r2SCAN+rVV10 gives LuAgTe2 (I41/amd) an average volume per atom of 27.9 Å³ per atom. PBEsol predicts that trigonal Tc2Pt3B2 (technetium platinum boride) (P-3m1) has a computed band gap of 0.00 eV. r2SCAN+rVV10 gives monoclinic PbPtF8 (lead platinum fluoride) (C2) a net spin moment of 0.00 Bohr magnetons per atom. r2SCAN+rVV10 gives tetragonal MgRhH2 (magnesium rhodium hydride) (P4/mmm) a net spin moment of 0.00 Bohr magnetons per atom.